Fe(OH) + O⁻ channel of DEA to gaseous FeO(OH) / CCSD(T)//ωB97X-D3(BJ) (remark: not checked against measurements; some of this molecule's thresholds have a large triples correction; a ground state's spin is unsure) / thermochemical threshold energy at 0 K 3.32 eV
TiO + Cl⁻ channel of DEA to gaseous TiOCl / PBE0-D3(BJ)//ωB97X-D3(BJ) (remark: not checked against measurements) / thermochemical threshold energy at 0 K 1.00 eV